Simulation summary

Compound & System & Method & Remark & Result \\
\hline
a-In–Ga–Zn–O with cation ratio In:Ga:Zn = 1:1:4 & O atom (neighbours Ga at 1.86 Å (which has 4 O), Zn at 1.94 Å (4 O), In at 2.21 Å (5 O); 2.61 Å from the defect) at an O vacancy (charge +2; the missing O was bonded to 2 In and 2 Zn; nearest metals Zn at 2.4 Å, In at 2.4 Å, In at 2.4 Å, Zn at 2.9 Å and Zn at 3.4 Å), broadened by 1 eV, energy scale aligned to the experimental peak of ZnO & r2SCAN with a full core hole & such values missed their lab check; a learned potential made the glass & E$_{onset}$ (O K-edge, σ = 0.25 Mb) 531.95 eV; intensity-weighted mean energy of the O K-edge absorption (528–548 eV) 538.11 eV; E$_{peak}$ (O K-edge XAS, peak 1 of 2) 534.6 eV; O K-edge absorption peak energy (2nd of 2 peaks) 542.9 eV \\
amorphous In-Ga-Zn oxide (In:Ga:Zn = 2:1:1) & hydroxyl's O at interstitial H (charge +1) & LAK with a full core hole on r2SCAN geometries & such values missed their lab check; a learned potential made the glass; some sites aren't minima in HSE06; some sites include a lasting rearrangement of the glass & mean O K-edge absorption onset over 16 sites (cross-section threshold 0.25 Mb, 1 eV broadening, calibrated to the measured ZnO peak) 533.49 eV; lowest O K-edge XAS onset energy among 16 sites (at a cross section of 0.25 Mb, broadened by 1 eV, aligned to the experimental ZnO peak) 532.90 eV; maximum O K-edge absorption onset over 16 sites (cross-section threshold 0.25 Mb, 1 eV broadening, calibrated to the measured ZnO peak) 534.36 eV; 1σ spread in the O K-edge onset energy across 16 sites 0.42 eV; spectral center of mass of the oxygen K-edge XAS within 528–548 eV, after 1 eV broadening and alignment to the measured ZnO peak, mean over 16 sites 539.36 eV; O K-edge NEXAFS centroid position over 528–548 eV, lowest among 16 sites, after broadening by 1 eV and aligning to the peak measured for ZnO 538.94 eV \\